| crystal | symmetry | system | theory | surface energy [J/m²] |
|---|---|---|---|---|
| orthorhombic PtScSi | Pnma | (201) surface | r2SCAN | 1.69 |
| orthorhombic In₂Ca₃As₄ | Pnnm | (121) surface | r2SCAN+rVV10 | 0.85 |